Simulation summary

NbSSe, 2D form, isotropic in-plane strain of +2% by DFT (PBE) → near-Fermi-level density of states (DOS, window half-width ≈ 0.2 eV) 1.000 states/eV per atom, ΔE vs. the undeformed cell 10.76 meV per atom, avg. in-plane σ_2D (tension > 0) 2.393 N/m
Ba3P (#193), at p = 4 GPa by r²SCAN+SOC → near-Fermi-level density of states (DOS, window half-width ≈ 0.2 eV) 0.853 states/eV per atom
Ta2Mo3C5 (#187) by DFT (PBE) → near-Fermi-level density of states (DOS, window half-width ≈ 0.2 eV) 0.419 states/eV per atom
Ni3Ag3Sn2 (#25), uniaxial [001] strain of +1.6%, laterally clamped by DFT (PBE) → near-Fermi-level density of states (DOS, window half-width ≈ 0.2 eV) 0.615 states/eV per atom, ΔE vs. the undeformed cell 1.082 meV per atom, stress along the uniaxial loading direction (positive for tension) 1.519 GPa
Fe2CoNiB2 (#42), +2.25% isotropic strain within the (001) plane by SCAN → near-Fermi-level density of states (DOS, window half-width ≈ 0.2 eV) 0.544 states/eV per atom, DOS spin polarization near E_F -52.81 %, maximum site-projected spin moment 2.295 μB
ordered Si0.5Sn0.5 (#45) by DFT (LDA) → near-Fermi-level density of states (DOS, window half-width ≈ 0.2 eV) 0.221 states/eV per atom
RuO2 (P42/mnm) by optB88-vdW → near-Fermi-level density of states (DOS, window half-width ≈ 0.2 eV) 0.548 states/eV per atom
ordered HgS0.5Se0.5 (#38), fixed Pb2SSe cell by rev-vdW-DF2 (remark: doubtful) → near-Fermi-level density of states (DOS, window half-width ≈ 0.2 eV) 0.283 states/eV per atom
MnFe4Pt2Ni3 (Pm), +0.5% uniaxial strain along [010] by DFT (PBE) → near-Fermi-level density of states (DOS, window half-width ≈ 0.2 eV) 0.699 states/eV per atom, DOS spin polarization near E_F -42.73 %, maximum site-projected spin moment 3.367 μB, ΔE vs. the undeformed cell 0.158 meV per atom, stress along the uniaxial loading direction (positive for tension) 1.050 GPa
NbO2 (#141) by DFT (r2SCAN) → near-Fermi-level density of states (DOS, window half-width ≈ 0.2 eV) 0.238 states/eV per atom
B2 ScCd by rev-vdW-DF2 → near-Fermi-level density of states (DOS, window half-width ≈ 0.2 eV) 1.081 states/eV per atom, ⟨v_F⟩ 3.243 10⁵ m/s, G_VRH 32.57 GPa, VRH Young's modulus 84.70 GPa, elastic tensor component C11 88.06 GPa, elastic tensor component C12 61.95 GPa
PdAl (#221), fixed NiAl cell by rSCAN → near-Fermi-level density of states (DOS, window half-width ≈ 0.2 eV) 0.265 states/eV per atom, ⟨v_F⟩ 11.51 10⁵ m/s